Simulation summary

formula  space group  theory  result
Au₂InSb  R3̄m, #166  r2SCAN  absorption of a small sphere in water (400 to 700 nm) 8.7 μm²/μm³; absorption of a small sphere in water (700 to 1350 nm) 1.6 μm²/μm³
C₈H₁₃NO₆  P2₁, #4  r2SCAN+rVV10  nearest neighbours (H–O) 0.98 Å; nearest neighbours (C–H) 1.09 Å; nearest neighbours (O–N) 1.22 Å; nearest neighbours (C–O) 1.40 Å
SrAsH  R3m, #160  r2SCAN  formation energy -0.88 eV per atom
Ca₃BiO₃Cl₃  Pnma, #62  HSE06  calculated least direct gap 5.36 eV; calculated band gap with spin-orbit coupling 5.11 eV; calculated least direct gap with spin-orbit coupling 5.13 eV
LuAgPb  P-62m  r2SCAN  reflectance (450 nm) 56 %; reflectance (550 nm) 54 %; reflectance (633 nm) 51 %; reflectance (650 nm) 50 %
SrGa₂Ge₂  Pnma, #62  r2SCAN  resistivity times mean free path along worst axis 123 ×10⁻¹⁶ Ω m²
PtAu  R3̄m, #166  r2SCAN  absorption of a small sphere in water (400 to 700 nm) 18 μm²/μm³; absorption of a small sphere in water (700 to 1350 nm) 3.0 μm²/μm³
VWMoRu  F4̄3m, #216  r2SCAN  electrons per atom (filled shells, V 3d) 3.8; band centre from the Fermi level (filled shells, V 3d) -2.50 eV; electrons per atom (filled shells, W 5d) 4.8; band centre from the Fermi level (filled shells, W 5d) -3.54 eV; electrons per atom (filled shells, Mo 4d) 5.4; band centre from the Fermi level (filled shells, Mo 4d) -2.97 eV
LaHoH₂I₄  P6̄m2, #187  r2SCAN+rVV10  electron mass (in the ab plane) 1.8 m_e; electron mass (along c) 4.4 m_e
Ba₃Zn₁₁  Immm, #71  r2SCAN  unscreened plasma energy of free electrons 3.74 eV; least unscreened plasma energy over polarisations 3.19 eV; lowest plasmon 9.61 eV; plasmonic quality −ε1/ε2 at 633 nm 0.12; sunlight absorbed by an opaque piece 39 %; daylight through a 10 nm film 26 %
Ca₂Pt₄Zn₃  Cmce, #64  r2SCAN  mean Bader basin volume (Ca) 12.7 Å³; mean Bader basin volume (Pt) 23.5 Å³; mean Bader basin volume (Zn) 13.0 Å³
Ba₄PI₃  Cmmm, #65  r2SCAN+rVV10  interband ε2 (0.5 eV) 18; interband ε2 (0.75 eV) 8.4; interband ε2 (1 eV) 3.7; interband ε2 (1.25 eV) 1.8; interband ε2 (1.5 eV) 1.4; interband ε2 (2 eV) 0.67
La₂UN₄  Pbam, #55  r2SCAN  electron mass (along c) 2.0 m_e; electron mass (along a) 2.2 m_e; electron mass (along b) 12 m_e
HfPtCuIn  F4̄3m, #216  r2SCAN  states at Fermi level with spin-orbit coupling 0.34 per eV per atom
Ca₂Au₃Al₂  Cmcm, #63  r2SCAN  states at the Fermi level per eV per atom of its element (Ca 3d) 0.36; states at the Fermi level per eV per atom of its element (Au 5d) 0.054; states at the Fermi level per eV per atom of its element (Al 3p) 0.38
Sc₂Rh₃Ir₃B₄  P2/m, #10  r2SCAN  elastic constant (C46) -1.6 GPa